Simulation summary

## Co (cobalt metal) (P63/mmc), triangular Co island of 6 atoms on the (0001) surface, enclosed by triangular-microfacet (B) steps, one atom high on bulk lattice sites, without reconstruction, 6×6 slab supercell
GGA-PBEsol results
workfunction: 4.65 eV